ErCo₂Si₂ (I4/mmm) / r²SCAN / density: 8.02 g/cm³ / energy above competing phases: -97 meV/atom / states at Fermi level: 0.41 per eV per atom
HoWO₄Cl (C2/m) / HSE (remark: 4f levels left out) / calculated least direct gap: 4.95 eV
Ge, doped with 10^20.3 cm⁻³ Ga, grown at 850 °C / VASP (PBEsol with hybrid band edges) / log10 of the holes per cm³: 20.30 / log10 of the compensating charge per cm³: 14.32
Si: silicon with 1 B, 1 N and 2 H added, and 1 Si removed, structure 35b7e8 / our DFT code (PBEsol) / energy from the start: -0.46 eV
Cu₃Ga/Ru(0001) (ε = −1%, T = 300 °C, p = 10000 Pa) / RPBE / lowest exchange energy with the second layer: 1.40 eV / barrier of O + H: 1.17 eV
HfO2: monoclinic HfO2 with 1 Ti and 2 H added, and 1 Hf removed, structure 2f249c / our DFT code (PBEsol) / energy from the start: -0.16 eV
Al2O3: the α-Al2O3(0001) surface with 1 O and 3 H added, structure f67b8b / r²SCAN / energy from the start: -0.99 eV
In₂AlTeI₃ (P2₁) / r2SCAN+rVV10 / magnetic moment: 0.00 μB per atom
YSn₂(001) (Cmcm) / GGA-PBE / surface energy: 0.90 J/m²
Zr₂Ru₃Sb₂ (R3m), spin polarization neglected / r2SCAN+rVV10 / volume: 18.2 Å³ per atom
Zr₃Co₂RuSb₃ (P3m1) / r²SCAN / density: 8.15 g/cm³ / cohesive energy: 5.21 eV/atom / states at Fermi level: 0.652 per eV per atom
Ba2ScRh3 (Immm), (001) surface / r²SCAN / surface energy: 0.18 J/m²